Simulation summary

[DFT (r2SCAN)] Ga3Er2N5 [Pmn2_1], no spin: ΔH_f = -1.2 eV/atom
[r²SCAN+U] Fe2Ni3Mg6O12 [C2]: ΔH_f = -2.3 eV/atom